Computed values

| Compound | Symmetry | Case | Method | Cohesive energy [eV per atom] | expt. |
|---|---|---|---|---|---|
| low-BaSi2O5 | - | - | r2SCAN | 6.37 | - |
| InO3H3 | R-3 | - | r²SCAN+rVV10 | 4.01 | - |
| D022 TaPd3 | I4/mmm | - | r2SCAN | 5.52 | - |
| KYTe2O6 | Pnma | - | r2SCAN | 4.69 | - |
| cubic SiB6 | - | - | r2SCAN | 5.44 | - |
| Al2Mo3O12 | P21/c | - | r2SCAN | 5.88 | - |
| Ta2NiO6 | P42/mnm | - | r²SCAN+rVV10 | 7.04 | - |
| La3CuGeSe7 | P63 | - | r2SCAN | 4.74 | - |
| KLuW2O8 | C2/c | - | r2SCAN | 6.41 | - |
| C15 Al2Y | - | - | r2SCAN | 4.35 | - |
| Hf2Au | I4/mmm | - | r2SCAN | 5.84 | - |
| orthorhombic LaScO3 | Pnma | - | r²SCAN+rVV10 | 7.30 | - |
| B33 PtHf | - | at the r2SCAN geometry | RPA | 7.11 | - |
| C14 Os2Sc | - | - | r²SCAN+rVV10 | 7.53 | - |
| orthorhombic GeSe | - | lattice parameters and atomic positions from r2SCAN+rVV10 | AFQMC | 3.50 | cohesive energy = 642 kJ/mol (heats of formation) |
| IrEuGe3 | I4mm | - | r2SCAN | 4.83 | - |
| zinc-blende BP | F-43m | - | r²SCAN+rVV10 | 5.42 | cohesive energy = 229 kcal/mol (four-coordinate structure) |
| Rb3Sb2Br9 | P-3m1 | - | r2SCAN | 2.66 | - |
| anti-CdI2-type Ta2C | - | - | r2SCAN | 8.49 | Ta2C (hexagonal): cohesive energy = 8.58 eV per atom (atomization energy from thermochemical data at 298 K) |
| YCl3 | C2/m | lattice parameters and atomic positions from r2SCAN+rVV10 | AFQMC | 4.74 | cohesive energy = 4.64 eV per atom (heats of formation) |
| stannite SnZnCu2Se4 | - | - | r2SCAN | 3.30 | - |
| ZrGeTe4 | Cmc21 | - | r2SCAN | 3.70 | - |
| NbS2Cl2 | C2/m | - | r²SCAN+rVV10 | 4.39 | - |
| β-KBH4 | - | - | r²SCAN+rVV10 | 3.22 | - |